Formula & System & Method & Remark & E$_{pass}$ with H$_{2}$ and O$_{2}$ molecules, E$_{F}$ at midgap of Si, negative means exothermic [eV] & Passivation reaction energy (negative if exothermic) from H2O (Fermi level at mid-gap of Si) [eV] \\
\hline
O vacancy with added H and OH near the interface of SiO2 on Si(001) (model 2) & z = 0.8 Å into Si, with z = 0 at interface 1 & hybrid DFT (HSE06) & one site in one model; a lower structure may be missing; not checked against measurements & -3.28 & -0.66 \\